Simulation summary

formula	symmetry	system	functional	remark	isotropic ²⁷Al hyperfine coupling a [MHz]	axial ²⁷Al hyperfine coupling b (A∥ = a + 2b) [MHz]
alpha-alumina	R-3c	gallium-magnesium pair (GaAl–MgAl), charge +1, spin 1, about C1 symmetry, nucleus: Al with 6 O at 1.82 to 1.99 Å, 6.59 Å from the atom with the most spin	HSE06	the isotropic part lacks core polarization	-11.6	0.43
wurtzite aluminum nitride	-	rhenium-on-aluminum substitution (ReAl), charge +3, spin 1/2, about Cs symmetry, nucleus: Al with 4 N at 1.86 to 2.01 Å, 3.23 Å from the atom with the most spin	PBEsol on HSE06 geometries	the isotropic part lacks core polarization	19.4	3.46